Computed values

* CaMnSSe (Cm): PET-OMat-S (machine-learned potential) volume 21.7 Å³ per atom